DFT results

formula & symmetry & functional & minimum optical phonon frequency ω$_{min}$ at the Γ point (imaginary modes negative) [cm⁻¹] \\
\hline
TiSnO4 & I41/amd & PET-MAD-S 1.6 (machine-learned potential) & -131.9 \\